Calculated properties

diffusion of the interstitial O in bulk B20 CoSi by r²SCAN (remark: this method missed its lab check; not relaxed in its magnetic state) → Em 1.12 eV
CaF2 [Fm-3m], Au migration by the interstitial mechanism, path: the lowest for long-range travel, charge +1 by HSE (remark: not checked against measurements) → migration energy 0.84 eV, migration volume (positive if pressure raises the barrier) 10.2 Å³, strain derivative of the migration barrier for biaxial strain in the (001) plane (tensile positive), minimum over orientations -103 meV/%, strain derivative of the migration barrier for biaxial strain in the (001) plane (tensile positive), maximum over orientations -29 meV/%, (∂Em/∂ε)_min over orientations, uniaxial stress along [110], tension positive -91 meV/%, largest (most positive) strain coefficient of the migration energy among orientations, under uniaxial tension along [110] 76 meV/%